Computed values

Calculations on an In atom (with a share of the trapped electrons; neighbours O at 2.10, 2.11 and 2.16 Å; nearest metal Zn at 2.65 Å; 2.86 Å from the defect) at interstitial H (charge -1; as a hydroxyl; nearest metals In at 2.6 Å, In at 2.8 Å, Zn at 2.8 Å, In at 2.9 Å and Zn at 3.0 Å) in a-In–Ga–Zn–O with cation ratio In:Ga:Zn = 4:2:3 with r²SCAN ΔSCF (remark: not checked against measurements; a learned potential made the glass; it may ionize in a larger cell; metals trap two of the electrons, and in HSE06 such forms are almost never as stable as charge +1; without the cell's charged background, about 0.2 eV higher per unit of positive charge) yield a core-level In 3d binding-energy shift (relative to its element's mean in the defect-free film) of -0.83 eV.